Simulation summary

We ran SCAN+rVV10 on Au3AgIn5 (space group I-4m2, tetragonal) (remark: doubtful: it includes the strain energy of another functional's geometry) and found that its formation enthalpy is -0.3 eV per atom.